First-principles data

When a freestanding sheet of NbOBrI (+1.5% biaxial strain in its plane) is calculated with PBEsol, the ionisation energy is 5.20 eV.
We ran LDA on a freestanding sheet of Mo3SSe3Te2 (remark: doubtful) and found that its ionisation energy is 5.36 eV.
We ran optB88-vdW on a freestanding sheet of Ti2GeO2 and found that its ionisation energy is 5.43 eV.
When a freestanding sheet of Ga6Te3Se2S (+6% uniaxial strain along a shortest lattice vector, other dimensions held) is calculated with PBE0 (remark: doubtful), the ionisation energy is 6.52 eV.
We ran PBEsol on a sheet of SnGeSe4 (-1.2% biaxial strain in its plane) and found that its ionisation energy is 5.60 eV.
We ran PBE on a freestanding sheet of TiSnS4 and found that its ionisation energy is 6.40 eV.
When a sheet of AgP2BiS6 is calculated with PBE (remark: doubtful), the ionisation energy is 6.21 eV.
We ran SCAN on a freestanding sheet of Hf2SnS5Se and found that its ionisation energy is 6.62 eV.
We ran PBE0@PBE on a freestanding sheet of bismuth telluride (Bi2Te3) (-0.5% biaxial strain in its plane) and found that its ionisation energy is 5.92 eV.
When a freestanding sheet of MoWS4 (+3% uniaxial strain in its plane, at right angles to a shortest lattice vector) is calculated with HSEsol, the ionisation energy is 6.26 eV.
When a freestanding sheet of CdPb5O6 (+1% uniaxial strain in its plane, at right angles to a shortest lattice vector) is calculated with PBEsol (remark: doubtful), the ionisation energy is 4.57 eV.
When a freestanding sheet of W2SSe3 is calculated with r2SCAN (remark: doubtful), the ionisation energy is 5.26 eV.
We ran r2SCAN on a freestanding sheet of Ga2TeSe (+2% uniaxial strain in its plane, at right angles to a shortest lattice vector, other dimensions held) (remark: doubtful) and found that its ionisation energy is 5.83 eV.
We ran optB88-vdW on a freestanding sheet of Ti3S5Se (on the lattice of Hf3S5Se) (remark: doubtful) and found that its ionisation energy is 6.13 eV.
We ran HSE06@PBE on a freestanding sheet of PbPSe3 (on the lattice of PbPTe3) and found that its ionisation energy is 6.13 eV.
When a freestanding sheet of Bi2Sb4Se6Te3 (+1.2% biaxial strain in its plane) is calculated with PBE+D3(BJ), the ionisation energy is 5.63 eV.
When a freestanding sheet of hafnia (HfO2) is calculated with HSE06, the ionisation energy is 9.04 eV.
We ran PBEsol on a freestanding sheet of InSbTe3 (+2% uniaxial strain along a shortest lattice vector) (remark: doubtful) and found that its ionisation energy is 4.86 eV.
When a sheet of GeBi2Te4 (-1% uniaxial strain in its plane, at right angles to a shortest lattice vector) is calculated with PBEsol (remark: doubtful), the ionisation energy is 4.66 eV.
We ran PBE+D3 on a freestanding sheet of Sb2STe2 (+1.5% biaxial strain in its plane) (remark: doubtful) and found that its ionisation energy is 6.31 eV.
We ran LDA on a sheet of GeSe (+0.8% biaxial strain in its plane) and found that its ionisation energy is 4.52 eV.
We ran LDA on a sheet of Bi2S3 (on the lattice of Bi2Se3) and found that its ionisation energy is 6.63 eV.
When a freestanding sheet of GeBiSbTe4 (+0.5% biaxial strain in its plane) is calculated with HSE06@PBE (remark: doubtful), the ionisation energy is 5.34 eV.
When a freestanding sheet of Bi2Sb2SeTe5 (+1.5% uniaxial strain along a shortest lattice vector) is calculated with RPBE, the ionisation energy is 5.12 eV.
We ran r2SCAN on a freestanding sheet of Mo2S3Se (-0.75% uniaxial strain along a shortest lattice vector) (remark: doubtful) and found that its ionisation energy is 5.76 eV.
We ran PBEsol on a freestanding sheet of InGaTe2 (remark: doubtful) and found that its ionisation energy is 5.26 eV.
We ran PBEsol on a freestanding sheet of W4S3O5 (remark: doubtful) and found that its ionisation energy is 5.25 eV.
When a freestanding sheet of GaSbSeTe2 is calculated with LDA (remark: doubtful), the ionisation energy is 5.25 eV.
When a sheet of WMoSe4 is calculated with RPBE, the ionisation energy is 5.13 eV.
When a freestanding sheet of TiSn3S8 is calculated with rSCAN, the ionisation energy is 6.88 eV.
When a freestanding sheet of W2Te3S is calculated with PBEsol (remark: doubtful), the ionisation energy is 5.13 eV.
We ran HSE06@PBE on a freestanding sheet of In2SeS (+1% biaxial strain in its plane) (remark: doubtful) and found that its ionisation energy is 6.46 eV.